Simulation summary

polar o-phase (Pca21) ZrO2 (100) film with 6 layers of metal ions and vacuum on both sides, polar axis along c, under -3% biaxial strain, clean surfaces / r²SCAN+rVV10 (remark: not checked against measurements) / bulk stress σ_xx at the same strain (x along the 4.91 Å in-plane cell edge, tension positive): -11.26 GPa / σ_22 for bulk material strained to match the film (axis 2 in-plane and perpendicular to the 4.91 Å cell edge, tension positive): -11.25 GPa / absolute in-plane shear stress of the equally strained bulk along the 4.91 Å lattice vector: 0.02 GPa / diagonal component of the surface stress tensor along the 4.91 Å cell edge (tension positive): -0.10 N/m / surface stress σ_s perpendicular to the 4.91 Å cell vector (negative if compressive): -0.62 N/m / absolute value of the shear surface stress τ_xy with x parallel to the 4.91 Å lattice vector: 4.83 N/m
gallium nitride, Va_N-Va_Ga, charge +1, spin 1/2, about C1 symmetry, nucleus: Ga with 4 N at 1.94 to 1.95 Å, 3.5 Å from the atom with the most spin / hybrid DFT (HSE06) (remark: the isotropic part lacks core polarization) / isotropic hf interaction constant a of ⁶⁹Ga: -7.19 MHz / anisotropic part (A∥ − a_iso)/2 of the ⁶⁹Ga hyperfine interaction: 0.45 MHz
removal of one chlorine atom from an isolated CrCl4 molecule to leave CrCl3 / PBE0-D3(BJ)//ωB97X-D3(BJ) (remark: not checked against measurements) / dissociation energy at 0 K: 2.41 eV
tetragonal Pd2Be (I4/mmm), Fuchs–Sondheimer p = 0, no grain-boundary scattering, averaged over orientations / RPBE + a Boltzmann size-effect model (remark: not checked against measurements; its bulk resistivity comes from a calculation that missed its lab check) / film resistivity ρ at t = 5 nm, T = 295 K: 12.4 μΩ-cm / film resistivity ρ at t = 10 nm, T = 295 K: 8.51 μΩ-cm / film resistivity ρ at t = 20 nm, T = 295 K: 6.32 μΩ-cm / film resistivity ρ at t = 50 nm, T = 295 K: 4.87 μΩ-cm
adlayer of iPr-dad on Si-terminated CoSi2(111), 1.49 nm² cell, iPr-dad: 1,4-diisopropyl-1,4-diazabutadiene / rev-vdW-DF2 (remark: a forced packing, past saturation) / φ (coverage 2.7 nm⁻²): 3.47 eV / layer-averaged Bader charge of the adsorbates at a surface density of 2.7 nm⁻²: -1.33 e / φ (coverage 3.4 nm⁻²): 3.04 eV / layer-averaged Bader charge of the adsorbates at a surface density of 3.4 nm⁻²: -1.37 e
added oxygen atom in amorphous Ru50Ta50, in one cell, at the highest saddle of the easiest endless path, with nearby atoms Ta 2.01, Ta 2.05, Ru 2.11, Ru 2.29 Å away / DFT (r2SCAN) (remark: a learned potential made the glass; no mode is imaginary here, as the unstable one also moves the host) / vibrational frequency ν_min of O (lowest of 3 modes, fixed host): 91 cm⁻¹ / frozen-host O vibrational frequency ν_2 (second of three in ascending order): 343 cm⁻¹ / frequency of the highest of three localized O vibrations with the host held fixed: 596 cm⁻¹
hexagonal ruthenium (P63/mmc), I3 (T2) stacking fault on (0001) / PBEsol on r²SCAN geometries (remark: not checked against measurements) / fault energy per unit area: 807 mJ/m²
SiFCH3(a) → SiCH3(a) + F(a) on CoSi(100)-Co/Si / RPBE//rev-vdW-DF2 / energy barrier for the surface reaction from the adsorbed initial state: 0.62 eV
Co at the coincidence interface of Cu(111) with Ta-terminated WC-type TaN(0001), one solute atom per 0.66 nm², matched at 4:3 surface cells, rotated by 30°, TaN strained by -0.6% and -0.6% / DFT-PBEsol (remark: the same calculation in r2SCAN missed its lab check; an idealized interface, with no sites tried inside the TaN; the conductor would break within itself first) / ΔW_sep per solute atom (Rice-Wang), solute on the TaN fracture surface, negative for embrittlement: 0.17 eV
O vacancy in the vicinity of the a-InGa3Zn2O8/a-HfO2 interface, 6.3 Å deep in the a-InGa3Zn2O8 layer measured from interface 2, bonded to 3 Ga and 1 Zn / hybrid DFT (HSE06) (remark: one site in one model; the glass itself may hold the carrier; a nearby site is lower; a lower state of another sort isn't counted; a lower structure may be missing; this method missed its lab check) / +2/0 CTL referenced to the VBM of amorphous InGa3Zn2O8: 2.30 eV / conduction band minimum of amorphous InGa3Zn2O8 minus the (+2/0) charge transition level: 0.56 eV / +2/0 CTL referenced to the VBM of amorphous HfO2: 2.05 eV / conduction band minimum of amorphous HfO2 minus the (+2/0) charge transition level: 3.51 eV
amorphous Al2O3 surface with an OH density of 7.2 nm⁻², reaction O-H* + Ru(EtCp)2 → O-Ru(EtCp)* + EtCpH (Ru(EtCp)2 = bis(ethylcyclopentadienyl)ruthenium) at a full inhibitor layer of acetic acid (bound by AcOH + OH* → C2H3O2* + H2O; 5.4 per nm²), 1.11 nm² periodic slab, gas held at 10 Pa / transition-state theory on ωB97M-V//r²SCAN+rVV10 (remark: not checked against measurements; crowded by its periodic images; from a constrained structure, not a true saddle; one patch of a glass that a learned potential made; the reference layer relaxed to a lower form; the slab has a lower form; with estimated vibrations) / log k (base 10, k in s⁻¹) for the surface reaction from the adsorbed state at 250 °C: -51.5
SiH3(NiPr2) adsorbed on a bare RuAl(110) slab, molecular adsorption, coverage 1.00 nm⁻² / r²SCAN+rVV10 (remark: at best metastable, as a reacted form is lower in r2SCAN+rVV10) / distortion energy of the surface on adsorption: 0.02 eV / deformation energy of the adsorbate: 0.18 eV / interaction energy between the distorted adsorbate and distorted surface: -1.23 eV / nonlocal dispersion contribution to the adsorption energy: -0.64 eV
β-Si3N4(0001) terminated with 6.0 NH2 and 6.0 NH groups per nm², reaction N-H* + AlMe2(OiPr) → N-AlMe2* + iPrOH (first ligand exchange), in-plane supercell area of 1.50 nm² / HSE06-D3(BJ)//r²SCAN+rVV10 with a ωB97M-V cluster correction (remark: r2SCAN+rVV10 missed its lab check on barriers) / ΔE‡ relative to the adsorbed reactants: 1.18 eV / barrier height measured from the separated reactants: -0.68 eV / activation barrier for the reverse reaction, starting from the adsorbed products: 0.42 eV / overall barrier height including desorption, max(E_j − E_i) over all states i and later states j: 1.98 eV
clean Si(100)-p(2×2) surface with asymmetric dimers, Al atom (in C2H6Al; bonded to 2 C, and to 2 Si of the surface) of reacted AlMe3 (split into C2H6Al (on Si) and CH3 (on Si)), 0.85 nm⁻² coverage / r²SCAN on r²SCAN+rVV10 geometries (remark: other products may be lower) / Q_Bader of Al (ground state): 2.11 e / atoms-in-molecules (AIM) charge on Al with the core vacancy present and its charge counted: 1.45 e / change in adsorbate Bader electron population from the ground state to the core-hole state (overestimates electron transfer): 1.16
the gas-phase reaction SiH3(vinyl) → SiH3 + vinyl / ωB97M(2)//PBE0-D3(BJ) (remark: not checked against measurements) / BDE at 298 K: 407.4 kJ mol⁻¹
SiH(CH3)3 adsorbate on Cu(111) / r²SCAN+rVV10//rev-vdW-DF2 (remark: the same calculation in rev-vdW-DF2 missed its lab check on binding energies) / G_ads (harmonic), 10 Pa, 200 °C: 0.41 eV / G_ads (harmonic), 10 Pa, 300 °C: 0.64 eV / G_ads (harmonic), 10 Pa, 400 °C: 0.85 eV
product complex of the gas-phase ligand exchange Rh(acac)(cod) + Si2H6 → RhH(cod) + CH3C(O)CHC(CH3)OSiH2SiH3, singlet; acac: acetylacetonate, cod: 1,5-cyclooctadiene / ωB97X-D3(BJ) / ΔS with respect to the free reactants at 298 K and 1 bar: -158.6 J/(mol K) / length of the shorter additional bond between the reactants (Rh-Si): 2.25 Å / Mayer bond order of the shorter additional Rh-Si bond between the two reactants: 0.88 / Rh–Si bond length for the longer additional bond between the two reactants: 2.33 Å / Mayer bond order of the longer additional Rh-Si bond between the two reactants: 0.82 / Hirshfeld group charge Q of the atoms originating from the first reactant: 0.16 e
m-hafnia, Sr_Hf defect, spin magnetic moments of 0 and 1 μB in charge states 0 and -1, respectively, metastable in charge state 0 / DD-r²SCAN (remark: one charge is never the lowest (negative U)) / acceptor ionization energy (0/-): 1.45 eV / E_c − ε(0/-): 5.13 eV
Ga2S3 (monolayer, structure type α-In2Se3), +1% equibiaxial strain, relaxation seeded with a polar structure, top/bottom metal coordination 6/4 / DFT (LDA) (remark: not checked against measurements) / a-axis lattice constant: 3.590 Å / thickness d (outermost atomic plane to outermost atomic plane): 5.84 Å / height of the middle anion above the metals' mean: 0.339 Å / out-of-plane dipole moment per unit area P_2D (positive upward): -13.21 pC/m / vacuum-to-vacuum electrostatic potential step (top minus bottom): -1.492 V / mean in-plane 2D stress (positive if tensile): 1.50 N/m
non-crystalline InGaZnO4, O atom (bonded to 1 In, 1 Ga and 2 Zn; 2.97 Å from the defect) at interstitial H (charge +1; as a hydroxyl; nearest metals Ga at 2.3 Å, Ga at 2.4 Å, Zn at 2.6 Å, Zn at 2.6 Å and Ga at 2.9 Å) / DFT (r2SCAN) (remark: such values missed their lab check; a learned potential made the glass) / electric quadrupole coupling constant C_Q of the O-17 nucleus: -2.46 MHz / asymmetry parameter of the nuclear quadrupole interaction: 0.70
polar dissociation of an isolated InH3(CO) molecule to InH2(CO)⁺ and H⁻ by electron impact / B2GP-PLYP-D3(BJ)//ωB97X-D3(BJ) (remark: not checked against measurements) / thermochemical threshold E_th(0 K): 8.76 eV
B1-phase Al0.75Sc0.25N with In occupying 16.7% of cation sites, 0 GPa, Al28Sc12In8N48 quasirandom supercell, single configuration / HSE06 on r²SCAN+rVV10 geometries (remark: not checked against measurements) / VBO vs. wurtzite phase, anion-site alignment: 0.88 eV / CBM offset from the wurtzite phase with alignment at the anions: 0.11 eV
tetragonal (P42/nmc) HfO2 with Sn on 12.5% of the cation sites, stress-free, one quasi-random Hf28Sn4O64 cell / DFT-PBEsol (remark: not checked against measurements; the tetragonal cell is distorted, and is tetragonal only on average) / smallest pseudocubic lattice constant: 5.059 Å / intermediate pseudocubic lattice constant: 5.067 Å / maximum pseudocubic lattice parameter: 5.218 Å
tetragonal tungsten disilicide (I4/mmm), Co_Si defect / PBEsol + defect scattering theory (remark: not checked against measurements; only the initial slope, as a whole at.% may add far less; may not be converged with the cell's size; spin-orbit coupling would change it; the functionals differ widely) / Δρ_0,avg/c in the dilute limit: 267 μΩ cm per at.%